Simulation summary

One impact of a neutral 6.8 eV Xe atom on pristine platinum (111) surface (incidence angle 30° from the surface normal, impact parameters 1.75 and 1.50 Å to two top-layer Pt atoms, slab at 0 K, depth measured from the topmost host atom, positive inward) was studied in r2SCAN molecular dynamics (remark: one trajectory, not a mean), where its depth of the projectile (at 113.5 fs) equals -1.74 Å, its depth of the projectile (at 149.5 fs) equals -1.78 Å, its depth of the projectile (at 209.5 fs) equals -2.48 Å, its depth of the projectile (at 269.5 fs) equals -3.33 Å, its depth of the projectile (at 299.5 fs) equals -3.75 Å and its depth of the projectile (at 359.5 fs) equals -4.58 Å.

One impact of a neutral 25 eV He atom on pristine tungsten (100) surface (θ = 0° from the surface normal, impact parameter b = 1.08 Å (W, top layer) and 1.44 Å (W, depth 1.5 Å), T_slab = 0 K, depth = 0 at the topmost host atom, negative above) was studied in r2SCAN molecular dynamics (remark: one trajectory, not a mean), where its depth of the projectile (at 0.4 fs) equals -3.32 Å, its depth of the projectile (at 2.2 fs) equals -2.67 Å, its depth of the projectile (at 4.1 fs) equals -2.02 Å, its depth of the projectile (at 6 fs) equals -1.37 Å, its depth of the projectile (at 8 fs) equals -0.73 Å and its depth of the projectile (at 10.2 fs) equals -0.13 Å.

One impact of a neutral 75 eV Ar atom on bare Cu(111) (incident along the normal, aimed at a point 0.1 Å from the highest Cu atom, on a line that passes 0.10 Å from Cu at the top and 1.36 Å from Cu 2.1 Å below the top, slab at 0 K, depths below the host's highest atom, negative above it) was studied in r2SCAN molecular dynamics (remark: the pseudopotentials make the closest collision's repulsion too high; one trajectory, not a mean), where its depth of the projectile (at 24.4 fs) equals -1.13 Å, its depth of the projectile (at 35.3 fs) equals -1.68 Å, its depth of the projectile (at 46.5 fs) equals -2.27 Å, its depth of the projectile (at 58.3 fs) equals -2.90 Å, its depth of the projectile (at 69 fs) equals -3.48 Å and its depth of the projectile (at 80 fs) equals -4.09 Å.

One impact of a neutral 50 eV Ar atom on pristine (-111) facet of m-HfO2 (incident along the normal, aimed at a point 0.1 Å from the highest atom, which is O, on a line that passes 0.10 Å from O at the top and 1.82 Å from Hf 0.9 Å below the top, slab at 0 K, depths below the host's highest atom, negative above it) was studied in r2SCAN molecular dynamics (remark: one trajectory, not a mean), where its depth of the projectile (at 0.8 fs) equals -3.32 Å, its depth of the projectile (at 5 fs) equals -2.67 Å, its depth of the projectile (at 9.2 fs) equals -2.02 Å, its depth of the projectile (at 13.6 fs) equals -1.38 Å, its depth of the projectile (at 19.2 fs) equals -0.75 Å and its depth of the projectile (at 20.4 fs) equals -0.65 Å.

Within r2SCAN molecular dynamics, one impact of a neutral 25 eV H atom on bare Si(100), with buckled dimers (p(2×2)) (incident along the normal, aimed at a point 0.1 Å from the highest Si atom, on a line that passes 0.10 Å from Si at the top and 1.82 Å from Si 1.4 Å below the top, slab at 0 K, depths below the host's highest atom, negative above it) (remark: the pseudopotentials make the closest collision's repulsion too low; one trajectory, not a mean) is found to have a depth of the projectile (at 5.4 fs) of -1.33 Å, a depth of the projectile (at 6.4 fs) of -1.93 Å and a depth of the projectile (at 7.3 fs) of -2.52 Å.

One impact of a neutral 5 eV Ar atom on C(0001) (graphite) (incidence angle 60° from the surface normal, impact parameters 1.38 and 1.31 Å to two top-layer C atoms, slab at 0 K, depth measured from the topmost host atom, positive inward) was studied in r2SCAN molecular dynamics (remark: one trajectory, not a mean), where its depth of the projectile (at 88.4 fs) equals -2.38 Å, its depth of the projectile (at 119.6 fs) equals -2.82 Å, its depth of the projectile (at 135.2 fs) equals -3.07 Å, its depth of the projectile (at 150.7 fs) equals -3.33 Å and its depth of the projectile (at 181.9 fs) equals -3.86 Å.